First-principles data

Compound  Space group  Method  Incompressibility [GPa]
monoclinic Au3Tl2InO6  C2/m  PBEsol  114
hexagonal ordered ScTe0.5S0.5  P63/mmc  PBEsol  90
Sn2SiGe2  Cm  PET-OMat-S (machine-learned potential)  49
tetragonal SrRu2SiP  I4mm  PET-OMat-S (machine-learned potential)  79